| Formula | Case | Method | Remark | Mean NN distance dNN of Zn [Å] | Zn offset from the regular lattice position [Å] | Mean nearest-neighbour distance at the substitution site in the pristine host [Å] |
|---|---|---|---|---|---|---|
| Zn-substituted InAlP2 (P-4m2, 12.5% of the In sublattice, dopant concentration 1.4×10²¹ cm⁻³) | ordered alloy, periodic array of neutral dopants, at the undoped r2SCAN lattice, site symmetry -42m | DFT (r2SCAN) | not checked against measurements | 2.400 | 0.00 | 2.538 |